DFT results

| formula | space group | theory | result |
|---|---|---|---|
| PaPt2Zn | R-3m | r2SCAN | Zn 3d PDOS per atom integrated over occupied states 10; occupied Zn 3d band centre relative to E_F -7.61 eV |
| Ba3In2Se6 | C2/c | r2SCAN+rVV10 | Ba 5p PDOS per atom integrated over occupied states 6.0; centroid of the occupied Ba 5p PDOS (E_VBM = 0) -12.49 eV; In 5s PDOS per atom integrated over occupied states 1.0; centroid of the occupied In 5s PDOS (E_VBM = 0) -5.82 eV; In 5p PDOS per atom integrated over occupied states 1.7; Se 4p PDOS per atom integrated over occupied states 5.0 |
| YMg4In2 | P42/mnm, #136 | r2SCAN | Y 4d PDOS per atom integrated over occupied states 2.1; occupied Y 4d band centre relative to E_F -1.57 eV; In 5s PDOS per atom integrated over occupied states 1.5; occupied In 5s band centre relative to E_F -5.94 eV; In 5p PDOS per atom integrated over occupied states 3.5; occupied In 5p band centre relative to E_F -2.16 eV |
| K3LiCd2F9 | P-3m1 | r2SCAN | K 3p PDOS per atom integrated over occupied states 6.0; occupied K 3p band centre relative to E_F -10.48 eV; Cd 4d PDOS per atom integrated over occupied states 9.8; occupied Cd 4d band centre relative to E_F -5.56 eV; F 2p PDOS per atom integrated over occupied states 5.7; occupied F 2p band centre relative to E_F -1.79 eV |
| SrAuScTe3 | Cmcm | r2SCAN+rVV10 | Te 5p PDOS per atom integrated over occupied states 4.8; centroid of the occupied Te 5p PDOS (E_VBM = 0) -3.03 eV |
| CaNiCu | Imma | r2SCAN | Ni 3d PDOS per atom integrated over occupied states 9.1; occupied Ni 3d band centre relative to E_F -1.52 eV; Cu 3d PDOS per atom integrated over occupied states 9.8; occupied Cu 3d band centre relative to E_F -3.27 eV |
| SrB2Cl8 | C2/c | r2SCAN+rVV10 | B 2p PDOS per atom integrated over occupied states 2.1; Cl 3p PDOS per atom integrated over occupied states 5.3; centroid of the occupied Cl 3p PDOS (E_VBM = 0) -1.90 eV |
| KBa4(BO3)3 | Ama2, #40 | r2SCAN | K 3p PDOS per atom integrated over occupied states 6.0; centroid of the occupied K 3p PDOS (E_VBM = 0) -13.04 eV; Ba 5p PDOS per atom integrated over occupied states 5.9; centroid of the occupied Ba 5p PDOS (E_VBM = 0) -10.69 eV; B 2p PDOS per atom integrated over occupied states 1.1; centroid of the occupied B 2p PDOS (E_VBM = 0) -3.75 eV |
| Zr3Co3Ga | Cmcm, #63 | r2SCAN | Ga 4p PDOS per atom integrated over occupied states 2.5; occupied Ga 4p band centre relative to E_F -3.19 eV |
| MgNiPdSn | F-43m, #216 | r2SCAN | Sn 5p PDOS per atom integrated over occupied states 3.4; occupied Sn 5p band centre relative to E_F -3.84 eV |
| Ag2AuIn | I-4m2, #119 | r2SCAN | Ag 4d PDOS per atom integrated over occupied states 9.8; occupied Ag 4d band centre relative to E_F -5.06 eV; Au 5d PDOS per atom integrated over occupied states 9.7; occupied Au 5d band centre relative to E_F -4.78 eV; In 5s PDOS per atom integrated over occupied states 1.4; occupied In 5s band centre relative to E_F -6.07 eV |
| Cs2MnNbSe4 | Fddd, #70 | r2SCAN+rVV10 | Cs 5p PDOS per atom integrated over occupied states 6.0; centroid of the occupied Cs 5p PDOS (E_VBM = 0) -9.25 eV; Mn 3d PDOS per atom integrated over occupied states 5.4; centroid of the occupied Mn 3d PDOS (E_VBM = 0) -3.18 eV; Nb 4d PDOS per atom integrated over occupied states 4.1; Se 4p PDOS per atom integrated over occupied states 4.8 |
| Mg3ZnPo4 | P-43m, #215 | r2SCAN+rVV10 | Zn 3d PDOS per atom integrated over occupied states 10; centroid of the occupied Zn 3d PDOS (E_VBM = 0) -6.57 eV; Po 6p PDOS per atom integrated over occupied states 5.2; centroid of the occupied Po 6p PDOS (E_VBM = 0) -1.64 eV |
| Ag3VS4 | Pmn21, #31 | r2SCAN | Ag 4d PDOS per atom integrated over occupied states 9.8; centroid of the occupied Ag 4d PDOS (E_VBM = 0) -3.52 eV; V 3d PDOS per atom integrated over occupied states 3.7; centroid of the occupied V 3d PDOS (E_VBM = 0) -2.81 eV; S 3p PDOS per atom integrated over occupied states 4.7; centroid of the occupied S 3p PDOS (E_VBM = 0) -3.24 eV |
| Fe4Co8Ga3Ge | R-3m, #166 | r2SCAN | Ga 4p PDOS per atom integrated over occupied states 2.8; occupied Ga 4p band centre relative to E_F -4.05 eV; Ge 4s PDOS per atom integrated over occupied states 1.4; occupied Ge 4s band centre relative to E_F -10.20 eV; Ge 4p PDOS per atom integrated over occupied states 3.3; occupied Ge 4p band centre relative to E_F -4.79 eV |
| TbBi2O4Cl | P4/mmm, #123 | r2SCAN | O 2p PDOS per atom integrated over occupied states 5.0; centroid of the occupied O 2p PDOS (E_VBM = 0) -2.23 eV; Cl 3p PDOS per atom integrated over occupied states 5.6; centroid of the occupied Cl 3p PDOS (E_VBM = 0) -1.94 eV |
| Hf4Ni3Pd | Pmm2, #25 | r2SCAN | Hf 5d PDOS per atom integrated over occupied states 3.1; occupied Hf 5d band centre relative to E_F -2.46 eV; Ni 3d PDOS per atom integrated over occupied states 8.8; occupied Ni 3d band centre relative to E_F -2.42 eV; Pd 4d PDOS per atom integrated over occupied states 9.1; occupied Pd 4d band centre relative to E_F -4.47 eV |
| C17H14O6S | P-1, #2 | r2SCAN+rVV10 | S 3p PDOS per atom integrated over occupied states 1.5; centroid of the occupied S 3p PDOS (E_VBM = 0) -7.40 eV |
| V6IrSb | Pm-3, #200 | r2SCAN | V 3d PDOS per atom integrated over occupied states 4.0; occupied V 3d band centre relative to E_F -1.80 eV; Ir 5d PDOS per atom integrated over occupied states 7.8; occupied Ir 5d band centre relative to E_F -3.82 eV; Sb 5s PDOS per atom integrated over occupied states 1.4; occupied Sb 5s band centre relative to E_F -11.30 eV |
| Zr6PtC4 | Cmcm, #63 | r2SCAN | Zr 4d PDOS per atom integrated over occupied states 2.8; Pt 5d PDOS per atom integrated over occupied states 8.8; occupied Pt 5d band centre relative to E_F -4.02 eV; C 2p PDOS per atom integrated over occupied states 3.3; occupied C 2p band centre relative to E_F -2.78 eV |
| HfZr2CoRh2Al3 | Amm2, #38 | r2SCAN | Hf 5d PDOS per atom integrated over occupied states 2.9; occupied Hf 5d band centre relative to E_F -2.63 eV; Zr 4d PDOS per atom integrated over occupied states 3.0; occupied Zr 4d band centre relative to E_F -2.46 eV; Co 3d PDOS per atom integrated over occupied states 8.0; occupied Co 3d band centre relative to E_F -1.70 eV |
| MnPd2Te3 | P21/m, #11 | r2SCAN+rVV10 | Te 5p PDOS per atom integrated over occupied states 4.3; occupied Te 5p band centre relative to E_F -3.23 eV |
| BaMg9In3 | C2/m, #12 | r2SCAN | Ba 5p PDOS per atom integrated over occupied states 6.0; occupied Ba 5p band centre relative to E_F -13.79 eV; In 5s PDOS per atom integrated over occupied states 1.6; occupied In 5s band centre relative to E_F -5.67 eV; In 5p PDOS per atom integrated over occupied states 3.5; occupied In 5p band centre relative to E_F -2.58 eV |
| Ta3NbIn2C2 | P3m1, #156 | r2SCAN | Ta 5d PDOS per atom integrated over occupied states 3.9; occupied Ta 5d band centre relative to E_F -3.52 eV; Nb 4d PDOS per atom integrated over occupied states 4.1; occupied Nb 4d band centre relative to E_F -3.22 eV; In 5s PDOS per atom integrated over occupied states 1.1; occupied In 5s band centre relative to E_F -6.35 eV |